Computed values

compound	symmetry	system	method	remark	result
NiN₄H₆O₄	C2/m, #12	at 6 GPa	GAM	doubtful	directional harmonic mean hole mass ⟨1/mh*⟩⁻¹ 7.367 m₀
chalcopyrite AgGaSe₂	-	-	LDA	doubtful: the gap is so narrow that the bands may be inverted	directional harmonic mean hole mass ⟨1/mh*⟩⁻¹ 0.094 m₀
C₆Br₆	P2₁/c, #14	-	rVV10	-	directional harmonic mean hole mass ⟨1/mh*⟩⁻¹ 1.319 m₀
CsCrS₂O₈	P3̄, #147	-	PBEsol+U	doubtful	directional harmonic mean hole mass ⟨1/mh*⟩⁻¹ 6.401 m₀
PbBr₂	R3̄m, #166	-	r²SCAN	doubtful	directional harmonic mean hole mass ⟨1/mh*⟩⁻¹ 1.185 m₀
CaBiAsO6	P312	-	HSE12	doubtful	directional harmonic mean hole mass ⟨1/mh*⟩⁻¹ 5.068 m₀
AuCuO	Cmcm	-	r²SCAN	doubtful: the gap is so narrow that the bands may be inverted	directional harmonic mean hole mass ⟨1/mh*⟩⁻¹ 0.530 m₀
MgPb₄S₃Se₂	R3m, #160	-	r²SCAN	-	directional harmonic mean hole mass ⟨1/mh*⟩⁻¹ 0.945 m₀
MgGeO₃	R3, #146	-	r²SCAN	doubtful	directional harmonic mean hole mass ⟨1/mh*⟩⁻¹ 2.403 m₀
Mg₂HgZnS₄	R3m, #160	-	r²SCAN	-	directional harmonic mean hole mass ⟨1/mh*⟩⁻¹ 0.501 m₀
KAgGe2H6	Pm	-	r²SCAN	-	directional harmonic mean hole mass ⟨1/mh*⟩⁻¹ 0.721 m₀; Hill shear modulus 3.98 GPa; modulus of elasticity (Hill average) 10.41 GPa; Voigt-Reuss-Hill Poisson ratio ν_VRH 0.310; polycrystalline longitudinal sound velocity 2.265 km/s
MgCuInTe3	Cm	-	r²SCAN	doubtful	directional harmonic mean hole mass ⟨1/mh*⟩⁻¹ 0.303 m₀